bare Pt(111), reaction Ru(tmm)(CO)3 → Ru(tmm)(CO)2* + CO* (Ru(tmm)(CO)3 = tricarbonyl(trimethylenemethane)ruthenium) at a full inhibitor layer of butanethiol (bound by BuSH → C4H9S* + ½ H2; 5.4 per nm²), 1.67 nm² cell / r²SCAN+rVV10 (remark: not checked against measurements; from a constrained structure, not a true saddle) / ΔETS (vs. separated reactants): 3.33 eV / activation barrier relative to the adsorbed state: 3.76 eV / shift of the transition-state energy by the inhibitor, inhibited less uninhibited surface, each at its best site: 7.03 eV